{"compound": "ordered Hg0.5Mg0.5Te", "space_group": "R3m", "method": "r²SCAN", "remark": "without LO-TO splitting", "ω_max(Γ) [cm⁻¹]": 242}
{"compound": "stannite Cu2GeSe4Zn", "space_group": "I-42m", "system": "ε_[110] = +1%, uniaxial", "observed": "unstrained Cu2GeSe4Zn (phase not stated): band gap 1.57 eV (300 K, direct, average or recommended value)", "method": "BLYP", "computed band gap [eV]": 0.0}